Zn<sub>3</sub>P<sub>6</sub>N<sub>12</sub>Cl (space group R3m) | HSE06 | calculated band gap 0.00 eV
La<sub>2</sub>Cd<sub>2</sub>AsPO<sub>2</sub> (space group P4mm) | HSE06 | calculated band gap 1.97 eV
Ba2Sm2Fe4O11 (space group Cmmm) | HSE06 (remark: 4f levels left out) | calculated band gap 3.37 eV
Sc<sub>2</sub>Ir<sub>3</sub>Ga (space group P-3m1) | r2SCAN | calculated band gap 0.00 eV
Ca2AlTaO6 (space group P21/c) | r2SCAN | calculated band gap 4.77 eV
NbVMo (space group Imma) | r2SCAN | calculated band gap 0.00 eV
Mn<sub>2</sub>GaV<sub>2</sub>Se<sub>8</sub> (space group Imm2) | HSE06 | calculated band gap 0.00 eV
nickel(II) dicyanamide (space group P4<sub>2</sub>/mnm) | r2SCAN | calculated band gap 2.37 eV